Calculated properties

monoclinic zirconium oxide (P21/c, #14), Fe on the Zr site, charge +2, spin 3, about C1 symmetry, nucleus: Zr with 7 O at 2.04 to 2.28 Å, 3.13 Å from the atom with the most spin by HSE06 (remark: hardly checked against measurements for such a metal; the isotropic part is numerically unsure by about 3 MHz; the isotropic part lacks core polarization) -> zirconium-91 principal hyperfine coupling (smallest in magnitude) -1.86 MHz, intermediate-magnitude principal value of the ⁹¹Zr hyperfine tensor -2.27 MHz, A(⁹¹Zr) principal value (largest in magnitude) -3.44 MHz